Calculated properties

Li4Ti3Zr [I4mm] by PET-OMat-S (machine-learned potential) → ΔEf 0.10 eV atom⁻¹
AlIn5N6 [P3m1], Sn_In defect (site 1 of 5), 1 in 15 by GGA-PBE → calculated gap between the highest occupied and lowest unoccupied levels 0.000 eV
ZrSnS4 [C2/m] by LDA (remark: doubtful: it includes the strain energy of another functional's geometry) → ΔEf -1.11 eV atom⁻¹
MoW3S5TeSe2 [Pm] by GFN1-xTB (tight binding) (remark: doubtful: it relaxed to a cell whose proportions differ from the given one's by over 8%) → me* 0.84 m₀
ScGaN2 [P3m1], (11-20) surface, 5.0 Å film by GGA-PBEsol → electron affinity χ 2.90 eV
Heusler Pd2LiGe [Fm-3m] by GGA-PBEsol → DOS within ~0.4 eV of EF 0.441 states/eV per atom
rock-salt hafnium mononitride [Fm-3m], Va_Hf⁰ defect, 32-atom cell by GGA-PBE → average outward displacement of the defect's nearest neighbors 0.056 Å, maximum host-atom displacement 0.056 Å
Al2GaIn2P5 [Cm] by PET-OMat-S (machine-learned potential) → Debye temperature from elastic wave velocities 385.9 K